First-principles data

When the ligand transfer F* + TiCl4 → Cl* + TiFCl3, which hands Cl to a top Zn atom (originally bonded to 4 F and 1 O) on surface-fluorinated wurtzite ZnO(10-10), θ(F) = 11.9 nm⁻² (periodic surface cell, 1.34 nm² in area) is calculated with HSE06-D3(BJ)//r2SCAN+rVV10 (remark: not checked against measurements; includes a rearrangement after desorption; the surface is metastable, as it has a lower form), the E_des(product) is -0.18 eV. When the etch step *RuCl2 + *Cl → RuCl3(g) (the Ru is an adatom, and takes Cl from the terrace) on Ru(0001) with 4.0 Cl/nm² on the terrace (periodic surface cell, 1.01 nm² in area) is calculated with RPBE//r2SCAN+rVV10 (remark: not checked against measurements; a structure isn't fully relaxed; other bonds change too; the open-shell product is less sure), the energy to desorb the gaseous product from its lowest-energy adsorbed form found is 2.75 eV. We ran HSE06-D3(BJ)//r2SCAN+rVV10 on the etch step *OH + *OH → *O + H2O(g) (H2O forming from OH and a neighbouring OH; once the site has reacted with 2 HBr) on bare rutile-phase TiO2(110) slab (periodic surface cell, 1.15 nm² in area) (remark: not checked against measurements; a better way to the gas may need less; sensitive to the slab's thickness) and found that its E_des(product) is 1.69 eV. When the reaction O-H* + Sn(tBu)(NMe2)3 → O-Sn(tBu)(NMe2)2* + HNMe2 (first ligand exchange) on hydroxyl-terminated β-Ga2O3(010), 5.8 terminal OH and 5.8 bridging OH per nm² (slab model with a 1.37 nm² lateral cell) is calculated with ωB97M-V//r2SCAN+rVV10 (remark: not checked against measurements; includes a rearrangement after desorption; other bonds change too), the energy required to desorb the gaseous product is 0.06 eV. When the reaction GeH3* + H* → GeH2* + H2(g) (elimination from an adsorbed fragment; the group's H leaves with the other site's H) at neighbouring atoms of two dimers in one row (Ge-GeH3 and Ge-H) on H-terminated Ge(001)-(2×1) except at the reaction site (slab model with a 2.56 nm² lateral cell) is calculated with r2SCAN+rVV10 (remark: not checked against measurements; includes a rearrangement after desorption), the energy required to desorb the gaseous product is -1.31 eV. When the etch step *MoO + *O → MoO2(g) (the Mo is an adatom, and takes O from the terrace) on Mo(110) with 0.9 O/nm² on the terrace (periodic surface cell, 1.12 nm² in area) is calculated with rev-vdW-DF2//r2SCAN+rVV10 (remark: not checked against measurements; other bonds change too; the open-shell product is less sure), the energy to desorb the gaseous product from its lowest-energy adsorbed form found is 6.35 eV. We ran r2SCAN+rVV10 on the reaction O-H* + AlMe2(OiPr) → O-AlMe(OiPr)* + CH4 (first ligand exchange) on a-SiO2 surface, OH coverage 4.1 nm⁻² (slab model with a 1.45 nm² lateral cell) (remark: not checked against measurements; includes a rearrangement after desorption; one patch of a glass that a learned potential made; the reference surface relaxed to a lower form) and found that its energy required to desorb the gaseous product is -0.77 eV. When the reaction H* + H* → H2(g) (recombinative desorption) at neighbouring atoms of two dimers in one row (Si-H and Si-H) on otherwise clean Si(001)-2×1 having one As atom as dimer partner of the first atom (slab model with a 2.36 nm² lateral cell) is calculated with r2SCAN+rVV10 (remark: not checked against measurements; a bare dimer is flat rather than buckled in some state; includes a rearrangement after desorption), the energy required to desorb the gaseous product is -0.05 eV. When the etch step *IrBr2 + *Br → IrBr3(g) (the Ir is an adatom, and takes Br from the terrace) on Ir(111) with 1.0 Br/nm² on the terrace (periodic surface cell, 1.02 nm² in area) is calculated with rev-vdW-DF2//r2SCAN+rVV10 (remark: not checked against measurements; the open-shell product is less sure; the product is barely a minimum), the E_des(product) is 4.66 eV. We ran HSE06-D3(BJ)//r2SCAN+rVV10 on the etch step *Al + *NH + HCl(g) + H2O(g) → *Al-Cl + *NH-H + H2O(g) (HCl splitting its H-Cl bond over Al and NH, with H2O as the proton's relay) on AlN(10-10) surface passivated with one fluorine atom on every top-layer aluminum and one hydrogen atom on every top-layer nitrogen (simulation box with 0.93 nm² in-plane area) (remark: not checked against measurements; a better way to the gas may need less) and found that its E_des of the gaseous product is 0.60 eV. When the reaction P(SiH3)3(g) + Cl* → P(SiH3)2* + SiH3Cl(g) (exchange with a surface group; the two bonds swap partners) at a surface Ge atom next to Si on Cl-covered Si(001)-2×1 (2.36 nm² cell) is calculated with RPBE//r2SCAN+rVV10 (remark: not checked against measurements; includes a rearrangement after desorption), the energy required to desorb the gaseous product is -1.53 eV. We ran r2SCAN+rVV10 on the etch step *Ti + *NH2 + HCl(g) → *Ti-Cl + NH3(g) (HCl turning NH2 into NH3; once the site has reacted with 2 HCl) on bare TiN(100) (1.16 nm² cell) (remark: not checked against measurements; a better way to the gas may need less) and found that its E_des(product) is 1.47 eV.